Computed values

Formula; Symmetry; Method; Result
NiP3O9; P2_12_12_1; r2SCAN+U; "electric field gradient (EFG) V_zz at nickel nuclei -5.79 ×10²¹ V/m²; nickel electric field gradient (EFG) asymmetry parameter 0.07; magnitude of e²qQ/h at the Ni site 22.7 MHz; highest-frequency Ni NQR line 11.4 MHz"
AlInZn; P2_1/m; DFT (r2SCAN); "electric field gradient (EFG) V_zz at zinc nuclei -3.55 ×10²¹ V/m²; zinc electric field gradient (EFG) asymmetry parameter 0.52; magnitude of e²qQ/h at the Zn site 10.5 MHz; highest-frequency Zn NQR line 3.00 MHz; electric field gradient (EFG) V_zz at indium nuclei 6.23 ×10²¹ V/m²; indium electric field gradient (EFG) asymmetry parameter 0.82"
Sn3SrBa4O12; Im-3m; DFT (r2SCAN); "electric field gradient (EFG) V_zz at barium nuclei 3.22 ×10²¹ V/m²; barium electric field gradient (EFG) asymmetry parameter 0.00; magnitude of e²qQ/h at the Ba site 18.4 MHz; highest-frequency Ba NQR line 9.20 MHz; electric field gradient (EFG) V_zz at strontium nuclei 0.00 ×10²¹ V/m²; electric field gradient (EFG) V_zz at tin nuclei -23.8 ×10²¹ V/m²"
YNi4Sn12; Im-3; DFT (r2SCAN); "electric field gradient (EFG) V_zz at yttrium nuclei 0.00 ×10²¹ V/m²; electric field gradient (EFG) V_zz at nickel nuclei 0.76 ×10²¹ V/m²; nickel electric field gradient (EFG) asymmetry parameter 0.00; magnitude of e²qQ/h at the Ni site 2.98 MHz; highest-frequency Ni NQR line 1.49 MHz; electric field gradient (EFG) V_zz at tin nuclei -13.4 ×10²¹ V/m²"
MgLaTlTe3; Cmcm; r2SCAN+rVV10; "electric field gradient (EFG) V_zz at magnesium nuclei -0.88 ×10²¹ V/m²; magnesium electric field gradient (EFG) asymmetry parameter 0.07; magnitude of e²qQ/h at the Mg site 4.23 MHz; highest-frequency Mg NQR line 1.27 MHz"
PdY2Si2; C2/m; DFT (r2SCAN); "electric field gradient (EFG) V_zz at palladium nuclei 5.77 ×10²¹ V/m²; palladium electric field gradient (EFG) asymmetry parameter 0.00; magnitude of e²qQ/h at the Pd site 92.1 MHz; highest-frequency Pd NQR line 27.6 MHz"
TlSbSeS; P-1; r2SCAN+rVV10; "electric field gradient (EFG) V_zz at thallium nuclei 6.35 ×10²¹ V/m²; thallium electric field gradient (EFG) asymmetry parameter 0.49; electric field gradient (EFG) V_zz at antimony nuclei -23.3 ×10²¹ V/m²; antimony electric field gradient (EFG) asymmetry parameter 0.53; magnitude of e²qQ/h at the Sb site 305 MHz; highest-frequency Sb NQR line 87.3 MHz"
Cs5TlF6; C2/m; DFT (r2SCAN); "electric field gradient (EFG) V_zz at thallium nuclei -0.46 ×10²¹ V/m²; thallium electric field gradient (EFG) asymmetry parameter 0.11"
MgSr2BaCl8; P2/m; r2SCAN+rVV10; "electric field gradient (EFG) V_zz at barium nuclei 10.7 ×10²¹ V/m²; barium electric field gradient (EFG) asymmetry parameter 0.40; magnitude of e²qQ/h at the Ba site 61.1 MHz; highest-frequency Ba NQR line 31.4 MHz; electric field gradient (EFG) V_zz at strontium nuclei 2.88 ×10²¹ V/m²; strontium electric field gradient (EFG) asymmetry parameter 0.10"
Y6GaBi2; P-62m; r2SCAN+rVV10; "electric field gradient (EFG) V_zz at gallium nuclei -7.91 ×10²¹ V/m²; gallium electric field gradient (EFG) asymmetry parameter 0.00; magnitude of e²qQ/h at the Ga site 32.7 MHz; highest-frequency Ga NQR line 16.4 MHz; electric field gradient (EFG) V_zz at bismuth nuclei 0.63 ×10²¹ V/m²; bismuth electric field gradient (EFG) asymmetry parameter 0.00"
HfSc3K3Te8; R-3m; r2SCAN+rVV10; "electric field gradient (EFG) V_zz at potassium nuclei -1.24 ×10²¹ V/m²; potassium electric field gradient (EFG) asymmetry parameter 0.44; magnitude of e²qQ/h at the K site 1.81 MHz; highest-frequency K NQR line 0.933 MHz; electric field gradient (EFG) V_zz at scandium nuclei -0.59 ×10²¹ V/m²; scandium electric field gradient (EFG) asymmetry parameter 0.61"
RuFe4Nb; F-43m; DFT (r2SCAN); "electric field gradient (EFG) V_zz at niobium nuclei 0.00 ×10²¹ V/m²; electric field gradient (EFG) V_zz at iron nuclei -5.35 ×10²¹ V/m²; iron electric field gradient (EFG) asymmetry parameter 0.00; electric field gradient (EFG) V_zz at ruthenium nuclei 0.00 ×10²¹ V/m²"
MoMgB4; P6/mmm; DFT (r2SCAN); "electric field gradient (EFG) V_zz at magnesium nuclei 0.25 ×10²¹ V/m²; magnesium electric field gradient (EFG) asymmetry parameter 0.00; magnitude of e²qQ/h at the Mg site 1.22 MHz; highest-frequency Mg NQR line 0.365 MHz; electric field gradient (EFG) V_zz at molybdenum nuclei -1.10 ×10²¹ V/m²; molybdenum electric field gradient (EFG) asymmetry parameter 0.00"
Zn2RuLa2; C2/m; DFT (r2SCAN); "electric field gradient (EFG) V_zz at ruthenium nuclei -13.1 ×10²¹ V/m²; ruthenium electric field gradient (EFG) asymmetry parameter 0.44; magnitude of e²qQ/h at the Ru site 146 MHz; highest-frequency Ru NQR line 42.2 MHz"
SnNa8P4; Fd-3m; DFT (r2SCAN); "electric field gradient (EFG) V_zz at tin nuclei 0.00 ×10²¹ V/m²; electric field gradient (EFG) V_zz at phosphorus nuclei 8.11 ×10²¹ V/m²; phosphorus electric field gradient (EFG) asymmetry parameter 0.00"
BiGa2CrO6; C2/c; r2SCAN+U; "electric field gradient (EFG) V_zz at bismuth nuclei -49.8 ×10²¹ V/m²; bismuth electric field gradient (EFG) asymmetry parameter 0.46; magnitude of e²qQ/h at the Bi site 509 MHz; highest-frequency Bi NQR line 83.3 MHz; electric field gradient (EFG) V_zz at gallium nuclei 6.56 ×10²¹ V/m²; gallium electric field gradient (EFG) asymmetry parameter 0.30"